Simulation summary

compound; space group; system; theory; remark; result
sublimation Al6(C3H7N)6H6(s) → Al6(C3H7N)6H6(g) (C3H7N has SMILES CC(C)[N-2]); -; molecular crystal, space group P-1, Z = 4 in the primitive cell; r²SCAN-D4//rev-vdW-DF2; the same calculation in rev-vdW-DF2 missed its lab check on differences between like compounds; "ΔE_sub (static, no vibrations) 129.1 kJ mol⁻¹; molar enthalpy of sublimation at T = 298 K, taken as the electronic sublimation energy minus 2RT 124.1 kJ mol⁻¹; change in D4 dispersion energy on sublimation (static, gas minus crystal) 96.6 kJ mol⁻¹"
polar orthorhombic (Pca21) Hf0.5Zr0.5O2 with Ce on 6.25% of the cation sites; -; in-plane lattice fixed to the polar phase's (001) plane at -1% biaxial strain, most stable orientation of this phase, one Hf15Zr15Ce2O64 special quasirandom structure; r²SCAN+rVV10; -; "ECN(Ce) 6.7; mean interatomic distance from Ce to its bonded neighbors 2.255 Å; ECN(Hf) 6.8; mean interatomic distance from Hf to its bonded neighbors 2.128 Å; ECN(Zr) 6.8; mean interatomic distance from Zr to its bonded neighbors 2.140 Å"
alpha-Al2O3; -; Ge on the Al site next to an interstitial H atom, charge -2, atom: Ge with 1 H at 1.54 Å and 6 O at 2.04 to 2.56 Å, part of the defect; PBEsol ΔSCF on r²SCAN geometries; such values missed their lab check; Ge 2p BE shift referenced to the germanium-on-aluminum defect with charge +1 -4.50 eV
the gas-phase dissociative ionization e⁻ + In(C5Me5) → In⁺ + C5Me5 + 2 e⁻; -; -; PBE0-D3(BJ)//ωB97X-D3(BJ); not checked against measurements; minimum energy thermochemically required for the reaction at 0 K 8.58 eV
anatase TiO2:Hf (1 Hf_Ti per 8 f.u.); -; (101) film at -2% biaxial strain, space group Cm, the ideal anatase cell's axes, single domain at 0 K and fixed strain; DFT (LDA); the same calculation in r2SCAN+rVV10 missed its lab check; "out-of-plane dielectric constant between fields of ±1 MV/cm 61.5; out-of-plane polarization change ΔP_⊥ under a field of 1 MV/cm applied in the stiffer sense 5.03 μC/cm2; out-of-plane energy storage density at 1 MV/cm (stiffer polarity) 2.46 J/cm³"
amorphous In-Ga-O with In:Ga = 3:1; -; "10 non-hydroxyl O atoms (those within 4 Å of the defect) at interstitial H (charge -1; as a hydroxyl; nearest metals In at 2.5 Å, In at 2.5 Å, In at 2.8 Å, In at 3.0 Å and In at 3.1 Å)"; DFT-r2SCAN; "not checked against measurements; a learned potential made the glass; it may ionize in a larger cell; metals trap two of the electrons, and in HSE06 such forms are almost never as stable as charge +1; includes a lasting rearrangement of the glass; without the cell's charged background, about 0.2 eV higher per unit of positive charge"; mean O 1s ΔBE (initial state, same atoms, defective minus defect-free) 0.02 eV
NH2NH(ads) on (CH3)3CN-precovered Mo(110) with a (CH3)3CN areal density of 2.9 × 10^14 cm⁻²; -; in-plane cell area 1.75 nm²; rev-vdW-DF2; "this method missed its lab check on clean surfaces; the clean surface's cell may differ in width"; shift in adsorption energy vs. the clean surface (positive if weaker) 0.39 eV
α-cristobalite SiO2(101) with 4.9 single silanols per nm²; -; reaction O-H* + SiMe3Cl → O-SiMe3* + HCl (first ligand exchange), 1.63 nm² cell; RPBE//r²SCAN+rVV10; not checked against measurements; "E_ads before reaction (negative = bound) 0.11 eV; net reaction energy including product desorption, from separated reactants to separated products 0.24 eV; reaction energy ΔE, separated reactants → separated products, at the most favorable site found 0.18 eV; product-complex energy relative to the separated reactants (products adsorbed, not yet desorbed) 0.52 eV; energy cost of desorbing the gaseous product from the surface -0.29 eV"
amorphous Ga-Zn-O with Ga:Zn = 1:5; -; "O atom (neighbours Zn at 1.89 Å (which has 3 O), Ga at 1.89 Å (3 O), Zn at 2.08 Å (4 O), Zn at 2.10 Å (4 O); 2.57 Å from the defect) at an O vacancy (charge +1; the missing O was bonded to 1 Ga and 2 Zn; nearest metals Ga at 1.8 Å, Zn at 1.9 Å, Zn at 2.6 Å, Zn at 2.8 Å and Zn at 2.9 Å)"; DFT-r2SCAN; "a learned potential made the glass; this form is never the stable one in HSE06"; "s-like net spin within the atom's PAW radius 0.007 electrons; on-site p spin magnetisation within the PAW radius 0.046 electrons"
reaction cyclo[CH(SiCl)CHCHCHCH]* → cyclo[CH(Si)CHCHCHCH]* + Cl* on Mo/Si-terminated tetragonal MoSi2(110); -; -; rev-vdW-DF2; not checked against measurements; energy of reaction with all species adsorbed separately 0.22 eV
Si; No. 227; ordered alloy with boron at a site fraction x = 1/16 on the silicon sublattice, electrically neutral F-43m cell of Si15B, tensile test along [111], fully relaxed apart from the imposed strain; DFT-r2SCAN; "not checked against measurements; earlier instabilities weren't tested"; "ideal tensile strength σ_ideal at the first Cauchy stress maximum 21.0 GPa; engineering strain at the peak of the tensile stress–strain curve 17.5 %; ideal tensile strength change (σ_alloy − σ_host)/σ_host -1.8 %"
a free-standing (111) film of 5 cation layers cut from rhombohedral (R3) HfO2; -; indexed on a 5.1 × 5.1 × 5.1 Å cell, at -1.5% biaxial strain, bare, faces named by its polarization as cut; r²SCAN+rVV10; "not checked against measurements; the film left that phase as it relaxed, and what it became depends on the search"; "excess normal force per unit width per face along the 7.03 Å cell edge (positive in tension) 6.39 N/m; excess stress per surface transverse to the 7.03 Å cell edge (positive values tensile) 6.76 N/m; magnitude of the excess shear stress per face along the 7.03 Å cell edge 0.38 N/m"
oxygen vacancy near the a-HfO2/a-In3GaZn2O8 interface; -; at a depth of 1.2 Å in amorphous In3GaZn2O8 from interface 1; TASK; "one site in one model; a metastable level in HSE06; the glass itself may hold the carrier; the same calculation in HSE06 missed its lab check"; trap energy E_T − E_V for the +1/0 transition, with respect to the a-In3GaZn2O8 valence band 0.93 eV
amorphous multicomponent oxide with In, Ga and Zn cations in a mole ratio of 1:3:2; -; O atom (bonded to 2 Ga and 2 Zn at 1.95 to 2.06 Å), quenched, defect-free, sample ID 3; r²SCAN with semicore states; "such values missed their lab check; a learned potential made the glass; the sign means little, as η is near 1"; NQCC C_Q for ¹⁷O -1.58 MHz
aqueous hydrolysis of the silicon–nitrogen bond by H2O in silicon nitride modeled as the Si(NHSiH3)F2-NHSiH3 cluster; -; associative route in pure H₂O, 3 explicit waters in addition to the reactants; PBE0-D3(BJ)/SMD//B3LYP-D4; this method missed its lab check; Gibbs energy ΔG of the post-reactive complex relative to the reactants at infinite separation (25 °C) -19.0 kJ mol⁻¹
C2H6(a) → 2 CH3(a) over the Si/Ti-terminated Ti5Si3(0001) facet; -; -; RPBE//rev-vdW-DF2; "not checked against measurements; the program warned about an electronic state; its magnetic state may differ from rev-vdW-DF2's"; energy of reaction with all species adsorbed separately -1.21 eV